Si dangling bond back-bonded to three Si atoms near the HfO2/Si(001) interface, 0.6 Å into the Si from interface 1, the upper (001) face of Si against HfO2, total charge +1, reaction: Si-H → bare Si + H in a nearby bond / HISS + transition-state theory with a kT/h prefactor (remark: one path at one site in one model; the same calculation in HSE06 missed its lab check) / log10 of the ZPE-corrected reverse rate constant in s⁻¹ at 125 °C: -0.6 / log10 of the ZPE-corrected reverse rate constant in s⁻¹ at 400 °C: 5.2
interfacial Si dangling bond (O₂Si back-bonds) at the Si(001)/SiO2 interface, structural model 2, 0.9 Å into the amorphous SiO2 from interface 1, total charge 0, reaction: Si-F + H2O → Si-OH + HF / r²SCAN+rVV10 + transition-state theory with a kT/h prefactor (remark: one path at one site in one model; the products have a lower arrangement; not checked against measurements) / log10 of the ZPE-corrected reverse rate constant in s⁻¹ at 125 °C: 2.1 / log10 of the ZPE-corrected reverse rate constant in s⁻¹ at 400 °C: 6.8
an O vacancy near the interface of SiO2 on relaxed Si0.25Ge0.75(001), 0.1 Å into the Si0.25Ge0.75 from interface 1, total charge 0, reaction: Si-Si + H2 → Si-H + H-Si / HISS + transition-state theory with a kT/h prefactor (remark: one path at one site in one model; may include a change elsewhere in the stack; not checked against measurements) / log10 of the ZPE-corrected reverse rate constant in s⁻¹ at 125 °C: -15.8 / log10 of the ZPE-corrected reverse rate constant in s⁻¹ at 400 °C: -3.9
an O vacancy near the interface of SiO2 on the polar faces of 4H-SiC, 3.1 Å into the amorphous SiO2 from interface 1, the Si face, (0001), of 4H-SiC against SiO2, total charge 0, reaction: Si-Si + a free H atom → Si• + H-Si, or a bridge of H / HISS + transition-state theory with a kT/h prefactor (remark: one path at one site in one model; not checked against measurements) / log10 of the ZPE-corrected reverse rate constant in s⁻¹ at 125 °C: -16.1 / log10 of the ZPE-corrected reverse rate constant in s⁻¹ at 400 °C: -4.0